DFT results

With r2SCAN meta-GGA, we obtain for tetragonal Ba₂TiSiP₄ (I4̄2d, no. 122) a formation energy of -0.90 eV/atom.